Q: What does r2SCAN+SOC give for orthorhombic Pd4Hf3Si4 in Immm (remark: doubtful: the average over energy may be far from the value at the Fermi level itself, and can even change the other way)?
A: The density of electronic states g(E) within roughly 0.4 eV on either side of the Fermi level is 0.301 states/eV per atom.